DFT results

| Formula | Space group | Case | experiment | Functional | Remark | Result |
|---|---|---|---|---|---|---|
| c-Si | - | - | bulk modulus = 98 GPa (isothermal) | LDA | - | bulk modulus 97 GPa |
| Sn2SiGeO8 | P1 | - | - | HSE06@PBE | - | calculated band gap 4.28 eV |
| V2TaNbAs4Br4 | - | sheet | - | optB86b-vdW | doubtful: it includes the strain energy of another functional's geometry | energy of formation -0.36 eV/atom |
| SbP | Aem2 | - | - | PBE+D3(BJ) | - | lattice constant a 4.754 Å; lattice constant b 3.827 Å; lattice constant c 10.57 Å; density 5.276 g/cm³; mean distance to the nearest neighbour 2.466 Å; mean spacing of the layers 5.283 Å |
| Fe2Ni3 | Immm | (001) surface, 6.3 Å film | - | PBE | - | surface energy 2.31 J/m2 |
| Al5InAs3P3 | P1 | - | - | PBEsol | doubtful | mean electron mass 0.32 m_e |
| Bi2In2As3Br3 | - | neutral bromine vacancy defect (VBr) (site 3 of 3) in a sheet, 20-atom cell | - | rVV10 | doubtful | work function 4.77 eV |
| SrAu2 | P6/mmm | - | - | PBE | - | density of states within about 0.2 eV of the Fermi level 0.323 states/eV per atom; mean Fermi velocity 8.112 10⁵ m/s |
| PbCdSSe | R3m | (11-20) surface, 8.1 Å film | - | PBEsol | - | ionization energy 4.80 eV |
| Al7P3As2Sb2 | R3m | neutral Sb vacancy (site 1 of 2), 56-atom cell | - | SCAN | doubtful | net spin moment of the cell 1 μB |
| CaGa2 | P6_3/mmc | (11-20) surface, 9.0 Å film | - | revPBE | doubtful: it includes the strain energy of another functional's geometry | surface energy 0.91 J/m2 |
| Hg2ZnTe3 | Imm2 | - | - | PBE | - | volume 34.2 Å³/atom |